DFT results

- SnZrO₃ (space group P4mm): PBEsol (remark: doubtful) mean distance from Zr to its nearest neighbour 1.940 Å